Simulation summary

According to r2SCAN, Ni4B3 (space group C2/c) (slab: large) (remark: +0.32 eV and −0.03 eV on other faces) has an adsorption energy of N less that of O by r2SCAN of -0.16 eV.